Simulation summary

Task: estimate the DFT (PBEsol) result for Rb2Ga2As2O (C2/m).
Answer: elastic Debye temperature θ_D 245.9 K

Q: What does DFT (PBEsol) give for Hf3 Nb3 Si2 (No. 148)?
A: The ΔE_f is -0.4 eV per atom.

Q: What does DFT (PBEsol) give for CoNi3 (P4/mmm)?
A: The ΔE_f is 0.0 eV per atom.

Task: estimate the PET-OMAD-S (machine-learned potential) result for a neutral Sr vacancy in Sr2Au3AgGa4 (P-4m2) (30-atom cell, from the pure elements).
Answer: energy of formation 3.2 eV

Q: What does vdW-DF-C09 give for a neutral Ti vacancy (VTi) (site 1 of 2) in N2 Nb1 Ti1 (No. 10) (24-atom supercell)?
A: The N(E) within ~0.4 eV of E_F is 0.412 states/eV per atom.

Q: What does PET-OMAD-S+D3(BJ) (machine-learned potential) give for As1 Ca2 Mg1 Sb1 (No. 36)?
A: The bulk elastic modulus is 44 GPa.

Task: estimate the HSE06 hybrid DFT result for a sheet of GeO (Imm2) (2 layers).
Answer: IP 6.3 eV

Task: estimate the DFT (PBEsol) result for the (1 1 0) face of Al1 C2 Hf1 (No. 123) (d_slab = 6.8 Å).
Answer: N(E) within ~0.2 eV of E_F 0.619 states/eV per atom

Task: estimate the HSEsol+SOC result for the (110) surface of TiV2Mo (F-43m) (4.3 Å film).
Answer: N(E) within ~0.2 eV of E_F 1.096 states/eV per atom

Q: What does vdW-DF-cx give for the (11-20) face of Hf2 N4 V1 Zr1 (No. 160) (d_slab = 7.9 Å) (remark: doubtful: it includes the strain energy of another functional's geometry)?
A: The surface energy is 3.0 J m⁻².

Task: estimate the rVV10 result for H6 Na2 O6 Pt1 (No. 147).
Answer: calculated E_gap 2.4 eV

Task: estimate the vdW-DF3-opt1 result for Ru incorporated on the Mg sublattice (RuMg) in hexagonal MgB2 (substitution level 1/18).
Answer: N(E) within ~0.4 eV of E_F 0.235 states/eV per atom

Q: What does MS1 give for the (1 1 0) face of Au1 Ba2 P1 (No. 225) (d_slab = 8.3 Å)?
A: The EA is 2.4 eV.

Q: What does PET-MAD-S 1.6 (machine-learned potential) give for Al2 Cu1 Pt1 Ru2 (No. 123)?
A: The softest optical mode frequency at q = 0 (negative if unstable) is 88.95 cm-1.

Task: estimate the DFT (PBEsol) result for TiCoAs (Pnma).
Answer: N(E) within ~0.4 eV of E_F 0.567 states/eV per atom, shear modulus (VRH average) 106.6 GPa, Hill-averaged Young's modulus 271.3 GPa, ν_H 0.273, longitudinal sound velocity v_l (polycrystalline) 6.659 km s⁻¹ and transverse elastic wave velocity in the polycrystal 3.720 km s⁻¹

Task: estimate the vdW-DF-C09 result for the (10-10) face of Au3 Co2 Hf3 (No. 189) (d_slab = 6.0 Å).
Answer: WF 3.7 eV